First-principles data

amorphous In-Ga-Zn oxide (In:Ga:Zn = 1:3:6), Ga atom (bonded to 4 O; 3.23 Å from the defect) at an O vacancy (charge 0; the missing O was bonded to 1 Ga and 3 Zn; nearest metals Zn at 2.1 Å, Zn at 2.1 Å, Zn at 2.5 Å, Ga at 2.6 Å and Ga at 3.1 Å) | DFT-r2SCAN (remark: not checked against measurements; a learned potential made the glass; with the core hole its sign may differ) | initial-state ΔBE(Ga 1s) vs. the Ga mean in the defect-free film 0.30 eV | ΔEB(Ga 1s, initial state) with respect to the same site in the defect-free cell 0.04 eV
amorphous In-Ga-Zn oxide (In:Ga:Zn = 1:3:2), Ga atom (bonded to 4 O; 3.20 Å from the defect) at an O vacancy holding one H (charge +1; as H on metal; the missing O was bonded to 2 Ga and 1 Zn; nearest metals Ga at 2.0 Å, Ga at 2.0 Å, Zn at 2.9 Å, Ga at 3.2 Å and Ga at 3.3 Å) | DFT-r2SCAN (remark: not checked against measurements; a learned potential made the glass; without the cell's charged background, about 0.2 eV higher per unit of positive charge; with the core hole its sign may differ) | initial-state ΔBE(Ga 1s) vs. the Ga mean in the defect-free film -0.16 eV | ΔEB(Ga 1s, initial state) with respect to the same site in the defect-free cell -0.11 eV
amorphous In-Ga-Zn oxide (In:Ga:Zn = 1:2:1), Ga atom (bonded to 4 O; 3.24 Å from the defect) at an O vacancy (charge 0; the missing O was bonded to 1 In, 2 Ga and 1 Zn; nearest metals Ga at 1.6 Å, In at 1.6 Å, Zn at 1.9 Å, Ga at 3.2 Å and Ga at 3.2 Å) | DFT-r2SCAN (remark: not checked against measurements; a learned potential made the glass; includes a lasting rearrangement of the glass; with the core hole its sign may differ) | initial-state ΔBE(Ga 1s) vs. the Ga mean in the defect-free film -0.28 eV | ΔEB(Ga 1s, initial state) with respect to the same site in the defect-free cell -0.09 eV
Ga2O3 in the amorphous phase, Ga atom (bonded to 6 O; to 5 O without the defect; 3.87 Å from the defect) at an O vacancy holding two H (charge +2; as one H on metal and a hydroxyl; the missing O was bonded to 3 Ga; nearest metals Ga at 1.8 Å, Ga at 1.9 Å, Ga at 2.2 Å, Ga at 2.8 Å and Ga at 2.9 Å) | DFT-r2SCAN (remark: not checked against measurements; a learned potential made the glass; without the cell's charged background, about 0.2 eV higher per unit of positive charge; with the core hole its sign may differ) | initial-state ΔBE(Ga 1s) vs. the Ga mean in the defect-free film -0.13 eV | ΔEB(Ga 1s, initial state) with respect to the same site in the defect-free cell 0.07 eV
amorphous indium gallium zinc oxide with an atomic ratio of In:Ga:Zn = 4:1:1, Ga atom (neighbours O at 1.89, 1.96, 1.96 and 1.99 Å; H at 1.62 Å; nearest metal In at 3.21 Å; 1.62 Å from the defect) at an O vacancy holding two H (charge 0; as two H on metals; the missing O was bonded to 3 In and 1 Ga; nearest metals In at 2.2 Å, In at 2.2 Å, In at 2.2 Å, Ga at 2.3 Å and In at 3.1 Å) | DFT-r2SCAN (remark: not checked against measurements; a learned potential made the glass; with the core hole its sign may differ) | initial-state ΔBE(Ga 1s) vs. the Ga mean in the defect-free film -0.09 eV | ΔEB(Ga 1s, initial state) with respect to the same site in the defect-free cell -0.36 eV
amorphous InGaZnO4 of low density (4.75 g/cm³), Ga atom (bonded to 4 O; 3.03 Å from the defect) at an O vacancy holding one H (charge -1; as H on metal; the missing O was bonded to 2 In and 1 Ga; nearest metals Ga at 1.8 Å, In at 2.2 Å, Zn at 2.7 Å, Ga at 3.0 Å and In at 3.2 Å) | DFT-r2SCAN (remark: not checked against measurements; a learned potential made the glass; it may ionize in a larger cell; metals trap two of the electrons, and in HSE06 such forms are almost never as stable as charge +1; without the cell's charged background, about 0.2 eV higher per unit of positive charge; with the core hole its sign may differ) | initial-state ΔBE(Ga 1s) vs. the Ga mean in the defect-free film 0.03 eV | ΔEB(Ga 1s, initial state) with respect to the same site in the defect-free cell -0.36 eV
amorphous gallium zinc oxide with an atomic Ga:Zn ratio of 5:1, Ga atom (bonded to 4 O; 3.91 Å from the defect) at an O vacancy holding one H (charge -1; as H on metal; the missing O was bonded to 3 Ga; nearest metals Ga at 1.5 Å, Ga at 1.7 Å, Ga at 2.1 Å, Ga at 3.2 Å and Ga at 3.4 Å) | DFT-r2SCAN (remark: not checked against measurements; a learned potential made the glass; metals trap two of the electrons, and in HSE06 such forms are almost never as stable as charge +1; without the cell's charged background, about 0.2 eV higher per unit of positive charge; with the core hole its sign may differ) | initial-state ΔBE(Ga 1s) vs. the Ga mean in the defect-free film 0.03 eV | ΔEB(Ga 1s, initial state) with respect to the same site in the defect-free cell 0.30 eV
amorphous indium gallium zinc oxide with an atomic ratio of In:Ga:Zn = 1:4:1, Ga atom (bonded to 5 O; 3.74 Å from the defect) at an O vacancy holding one H (charge -1; as H on metal; the missing O was bonded to 3 Ga; nearest metals Ga at 1.5 Å, Ga at 1.6 Å, Ga at 2.1 Å, Ga at 2.7 Å and Ga at 3.4 Å) | DFT-r2SCAN (remark: not checked against measurements; a learned potential made the glass; metals trap two of the electrons, and in HSE06 such forms are almost never as stable as charge +1; without the cell's charged background, about 0.2 eV higher per unit of positive charge; with the core hole its sign may differ) | initial-state ΔBE(Ga 1s) vs. the Ga mean in the defect-free film -0.01 eV | ΔEB(Ga 1s, initial state) with respect to the same site in the defect-free cell -0.22 eV
amorphous indium gallium zinc oxide with an atomic ratio of In:Ga:Zn = 1:1:2, Ga atom (bonded to 4 O; 3.45 Å from the defect) at an O vacancy holding two H (charge +2; as one H on metal and a hydroxyl; the missing O was bonded to 2 In and 2 Zn; nearest metals Zn at 1.8 Å, In at 2.1 Å, In at 2.4 Å, Zn at 3.0 Å and Ga at 3.4 Å) | DFT-r2SCAN (remark: not checked against measurements; a learned potential made the glass; without the cell's charged background, about 0.2 eV higher per unit of positive charge; with the core hole its sign may differ) | initial-state ΔBE(Ga 1s) vs. the Ga mean in the defect-free film 0.28 eV | ΔEB(Ga 1s, initial state) with respect to the same site in the defect-free cell 0.16 eV
amorphous gallium zinc oxide with an atomic Ga:Zn ratio of 2:1, Ga atom (bonded to 5 O; 3.70 Å from the defect) at interstitial H (charge -1; as a hydroxyl; nearest metals Zn at 2.4 Å, Zn at 2.5 Å, Zn at 2.6 Å, Zn at 2.8 Å and Ga at 2.8 Å) | DFT-r2SCAN (remark: not checked against measurements; a learned potential made the glass; metals trap two of the electrons, and in HSE06 such forms are almost never as stable as charge +1; includes a lasting rearrangement of the glass; without the cell's charged background, about 0.2 eV higher per unit of positive charge; with the core hole its sign may differ) | initial-state ΔBE(Ga 1s) vs. the Ga mean in the defect-free film -0.80 eV | ΔEB(Ga 1s, initial state) with respect to the same site in the defect-free cell -0.14 eV
amorphous indium gallium oxide with an atomic In:Ga ratio of 1:5, Ga atom (bonded to 4 O; to 5 O without the defect; 3.90 Å from the defect) at interstitial H (charge +1; as a hydroxyl; nearest metals In at 2.4 Å, Ga at 2.5 Å, In at 2.6 Å, Ga at 3.0 Å and Ga at 3.4 Å) | DFT-r2SCAN (remark: not checked against measurements; a learned potential made the glass; without the cell's charged background, about 0.2 eV higher per unit of positive charge; with the core hole its sign may differ) | initial-state ΔBE(Ga 1s) vs. the Ga mean in the defect-free film -0.13 eV | ΔEB(Ga 1s, initial state) with respect to the same site in the defect-free cell 0.29 eV
amorphous indium gallium zinc oxide with an atomic ratio of In:Ga:Zn = 5:1:3, Ga atom (bonded to 4 O; 3.21 Å from the defect) at interstitial H (charge -1; as H on metal; nearest metals Zn at 1.7 Å, In at 1.8 Å, Zn at 2.6 Å, Zn at 3.1 Å and Ga at 3.2 Å) | DFT-r2SCAN (remark: not checked against measurements; a learned potential made the glass; usually not the lowest form at this charge; without the cell's charged background, about 0.2 eV higher per unit of positive charge; with the core hole its sign may differ) | initial-state ΔBE(Ga 1s) vs. the Ga mean in the defect-free film 0.02 eV | ΔEB(Ga 1s, initial state) with respect to the same site in the defect-free cell 0.02 eV
amorphous indium gallium zinc oxide with an atomic ratio of In:Ga:Zn = 1:1:4, Ga atom (bonded to 5 O; 3.72 Å from the defect) at an O vacancy (charge +2; the missing O was bonded to 1 In and 3 Zn; nearest metals Zn at 2.0 Å, Zn at 2.3 Å, In at 2.4 Å, Zn at 2.6 Å and Zn at 3.3 Å) | DFT-r2SCAN (remark: not checked against measurements; a learned potential made the glass; without the cell's charged background, about 0.2 eV higher per unit of positive charge; with the core hole its sign may differ) | initial-state ΔBE(Ga 1s) vs. the Ga mean in the defect-free film -0.25 eV | ΔEB(Ga 1s, initial state) with respect to the same site in the defect-free cell 0.08 eV
amorphous indium gallium zinc oxide with an atomic ratio of In:Ga:Zn = 2:2:1, Ga atom (bonded to 4 O; 2.35 Å from the defect) at interstitial H (charge +1; as a hydroxyl; nearest metals Ga at 2.3 Å, Ga at 2.5 Å, Zn at 2.6 Å, In at 2.7 Å and Zn at 3.2 Å) | DFT-r2SCAN (remark: not checked against measurements; a learned potential made the glass; without the cell's charged background, about 0.2 eV higher per unit of positive charge; with the core hole its sign may differ) | initial-state ΔBE(Ga 1s) vs. the Ga mean in the defect-free film 0.07 eV | ΔEB(Ga 1s, initial state) with respect to the same site in the defect-free cell 0.21 eV
amorphous indium gallium zinc oxide with an atomic ratio of In:Ga:Zn = 3:2:1, Ga atom (bonded to 4 O; 3.00 Å from the defect) at an O vacancy holding one H (charge -1; as H on metal; the missing O was bonded to 2 In and 2 Ga; nearest metals Ga at 2.0 Å, In at 2.1 Å, In at 2.2 Å, Ga at 2.2 Å and In at 3.5 Å) | DFT-r2SCAN (remark: not checked against measurements; a learned potential made the glass; metals trap two of the electrons, and in HSE06 such forms are almost never as stable as charge +1; without the cell's charged background, about 0.2 eV higher per unit of positive charge; with the core hole its sign may differ) | initial-state ΔBE(Ga 1s) vs. the Ga mean in the defect-free film -0.04 eV | ΔEB(Ga 1s, initial state) with respect to the same site in the defect-free cell -0.02 eV
amorphous indium gallium zinc oxide with an atomic ratio of In:Ga:Zn = 2:1:1, Ga atom (neighbours O at 1.84, 1.86 and 1.94 Å; H at 1.58 Å; nearest metal Zn at 2.85 Å; 1.58 Å from the defect) at an O vacancy holding two H (charge 0; as two H on metals; the missing O was bonded to 1 In, 1 Ga and 1 Zn; nearest metals Zn at 1.5 Å, Ga at 2.0 Å, In at 2.2 Å, Ga at 2.8 Å and Zn at 3.7 Å) | DFT-r2SCAN (remark: not checked against measurements; a learned potential made the glass; with the core hole its sign may differ) | initial-state ΔBE(Ga 1s) vs. the Ga mean in the defect-free film 0.17 eV | ΔEB(Ga 1s, initial state) with respect to the same site in the defect-free cell 0.01 eV
amorphous In-Ga oxide (In:Ga = 1:1), Ga atom (bonded to 5 O; 3.51 Å from the defect) at an O vacancy (charge 0; the missing O was bonded to 3 In and 1 Ga; nearest metals Ga at 1.7 Å, In at 2.0 Å, In at 2.5 Å, In at 2.7 Å and In at 3.2 Å) | DFT-r2SCAN (remark: not checked against measurements; a learned potential made the glass; it may ionize in a larger cell; with the core hole its sign may differ) | initial-state ΔBE(Ga 1s) vs. the Ga mean in the defect-free film -0.05 eV | ΔEB(Ga 1s, initial state) with respect to the same site in the defect-free cell -0.01 eV
amorphous indium gallium oxide with an atomic In:Ga ratio of 2:1, Ga atom (bonded to 4 O; to 5 O without the defect; 2.10 Å from the defect) at an O vacancy holding one H (charge +1; as H on metal; the missing O was bonded to 3 In and 1 Ga; nearest metals In at 2.1 Å, Ga at 2.1 Å, In at 2.4 Å, In at 2.6 Å and In at 3.3 Å) | DFT-r2SCAN (remark: not checked against measurements; a learned potential made the glass; without the cell's charged background, about 0.2 eV higher per unit of positive charge; with the core hole its sign may differ) | initial-state ΔBE(Ga 1s) vs. the Ga mean in the defect-free film 0.38 eV | ΔEB(Ga 1s, initial state) with respect to the same site in the defect-free cell 0.45 eV
amorphous indium gallium zinc oxide with an atomic ratio of In:Ga:Zn = 2:1:2, Ga atom (bonded to 4 O; 3.39 Å from the defect) at an O vacancy holding one H (charge -1; as H on metal; the missing O was bonded to 3 In and 1 Ga; nearest metals Ga at 1.6 Å, In at 2.2 Å, In at 2.4 Å, In at 2.5 Å and Ga at 3.4 Å) | DFT-r2SCAN (remark: not checked against measurements; a learned potential made the glass; the structure isn't a minimum in HSE06; it may ionize in a larger cell; metals trap two of the electrons, and in HSE06 such forms are almost never as stable as charge +1; without the cell's charged background, about 0.2 eV higher per unit of positive charge; with the core hole its sign may differ) | initial-state ΔBE(Ga 1s) vs. the Ga mean in the defect-free film -0.20 eV | ΔEB(Ga 1s, initial state) with respect to the same site in the defect-free cell -0.06 eV
amorphous indium gallium zinc oxide with an atomic ratio of In:Ga:Zn = 5:1:6, Ga atom (bonded to 5 O; 3.97 Å from the defect) at interstitial H (charge -1; as a hydroxyl; nearest metals Zn at 2.1 Å, In at 2.4 Å, Zn at 2.5 Å, Zn at 2.6 Å and Zn at 2.9 Å) | DFT-r2SCAN (remark: not checked against measurements; a learned potential made the glass; the structure isn't a minimum in HSE06; it may ionize in a larger cell; metals trap two of the electrons, and in HSE06 such forms are almost never as stable as charge +1; includes a lasting rearrangement of the glass; without the cell's charged background, about 0.2 eV higher per unit of positive charge; with the core hole its sign may differ) | initial-state ΔBE(Ga 1s) vs. the Ga mean in the defect-free film -0.17 eV | ΔEB(Ga 1s, initial state) with respect to the same site in the defect-free cell 0.03 eV
amorphous indium gallium zinc oxide with an atomic ratio of In:Ga:Zn = 4:2:3, Ga atom (neighbours O at 1.81, 1.84, 1.86 and 1.86 Å; nearest metal In at 3.04 Å), defect-free, melt-quenched sample 2 | DFT-r2SCAN (remark: not checked against measurements; a learned potential made the glass) | initial-state ΔBE(Ga 1s) vs. the Ga mean in the defect-free film 0.02 eV